DFT-PBE gives wurtzite CSn (+1.5% biaxial strain parallel to (0001), zero out-of-plane strain) an average nearest-neighbor distance of 2.221 angstrom, a minimum distance from C to its nearest neighbors of 2.221 angstrom and a d_max from C to its first coordination shell of 2.224 angstrom.
DFT-PBEsol predicts that AlAsGaSb (R3m) (+2.4% biaxial strain parallel to (0001), zero out-of-plane strain) has an average nearest-neighbor distance of 2.549 angstrom, a minimum distance from Ga to its nearest neighbors of 2.586 angstrom and a d_max from Ga to its first coordination shell of 2.670 angstrom.
DFT-PBE gives a sheet of HfPtS2Te2 an average nearest-neighbor distance of 2.546 angstrom, a distance between the outermost atomic planes of 3.328 angstrom, a unit-cell parameter a of 3.784 angstrom, a b of 6.322 angstrom and a ⟨d⟩ from the Hf site to its 6 NNs of 2.719 angstrom.
DFT-PBE gives a sheet of TiZrBi2Br2 (titanium zirconium bismuth bromide) an average nearest-neighbor distance of 2.786 angstrom, a distance between the outermost atomic planes of 4.169 angstrom, a unit-cell parameter a of 3.364 angstrom, a b of 6.821 angstrom and a ⟨d⟩ from the Ti site to its 8 NNs of 2.990 angstrom.
DFT (r2SCAN) predicts that As5Ga3In3P (Pmm2) ([001] axis strained by +1.5%, remaining dimensions unchanged) has an average nearest-neighbor distance of 2.500 angstrom, a minimum distance from Ga to its nearest neighbors of 2.409 angstrom and a d_max from Ga to its first coordination shell of 2.505 angstrom.
DFT-PBE gives ScN (scandium nitride) (F-43m) (in the InN lattice) an average nearest-neighbor distance of 2.189 angstrom and a ⟨d⟩ from the Sc site to its 4 NNs of 2.189 angstrom.
DFT-PBE predicts that rhombohedral perovskite AlBiO3 (+5.4% shear, axes [0001] and [1-100]) has an average nearest-neighbor distance of 1.968 angstrom, a minimum distance from O to its nearest neighbors of 1.883 angstrom and a d_max from O to its first coordination shell of 2.093 angstrom.
DFT-PBEsol predicts that AsCd2MgP (P3m1) ([11-20] axis strained by +3.6%, remaining dimensions unchanged) has an average nearest-neighbor distance of 2.705 angstrom, a minimum distance from Cd to its nearest neighbors of 2.650 angstrom and a d_max from Cd to its first coordination shell of 3.076 angstrom.
DFT (r2SCAN) gives Ag2TaNbO6 (silver tantalum niobium oxide) (C2) (in the Na2TaNbO6 lattice) an average nearest-neighbor distance of 2.035 angstrom and a ⟨d⟩ from the Ag site to its 7 NNs of 2.456 angstrom.
DFT (r2SCAN) predicts that AsPTa2 (Imm2) (-3% biaxial strain parallel to (001), zero out-of-plane strain) has an average nearest-neighbor distance of 2.499 angstrom, a minimum distance from As to its nearest neighbors of 2.542 angstrom and a d_max from As to its first coordination shell of 2.565 angstrom.
DFT (r2SCAN) gives GePt4Si3 (Pm) (-3.6% biaxial strain parallel to (100), zero out-of-plane strain) an average nearest-neighbor distance of 2.407 angstrom, a minimum distance from Pt to its nearest neighbors of 2.389 angstrom and a d_max from Pt to its first coordination shell of 3.011 angstrom.
DFT-PBEsol gives Mg2CdZn3O6 (magnesium cadmium zinc oxide) (P3m1) (+2.4% biaxial strain parallel to (11-20), zero out-of-plane strain) an average nearest-neighbor distance of 2.166 angstrom, a minimum distance from Mg to its nearest neighbors of 2.134 angstrom and a d_max from Mg to its first coordination shell of 2.172 angstrom.
DFT-PBE gives a sheet of HfSnSe4 (hafnium tin selenide) an average nearest-neighbor distance of 2.706 angstrom, a distance between the outermost atomic planes of 3.185 angstrom, a unit-cell parameter a of 3.779 angstrom, a b of 6.735 angstrom and a ⟨d⟩ from the Hf site to its 6 NNs of 2.701 angstrom.
DFT-PBE predicts that GaAlN2 (gallium aluminum nitride) (P3m1) (-1.5% biaxial strain parallel to (0001), zero out-of-plane strain) has an average nearest-neighbor distance of 1.908 angstrom, a minimum distance from Ga to its nearest neighbors of 1.925 angstrom and a d_max from Ga to its first coordination shell of 1.972 angstrom.
DFT-PBEsol predicts that magnetite (Fe3O4) ([001] axis strained by +2%, remaining dimensions unchanged) has an average nearest-neighbor distance of 1.916 angstrom, a minimum distance from O to its nearest neighbors of 1.868 angstrom and a d_max from O to its first coordination shell of 2.061 angstrom.
r2SCAN+D3(BJ) predicts that Hf2S3Se3Zr (P3m1) (+1.5% biaxial strain parallel to (0001), zero out-of-plane strain) has an average nearest-neighbor distance of 2.614 angstrom, a minimum distance from Hf to its nearest neighbors of 2.552 angstrom and a d_max from Hf to its first coordination shell of 2.677 angstrom.